First-principles data

When GaInP₂ in Pmn2₁, #31 (+1% uniaxial strain along [100]) is calculated with GFN1-xTB (tight binding), the strain energy per atom is 0.678 meV atom⁻¹ and the stress along the uniaxial loading direction (positive for tension) is 0.869 GPa. When CoFePd₂ in Fm3̄m, #225 is calculated with EAM (force field), the bulk modulus B is 168 GPa.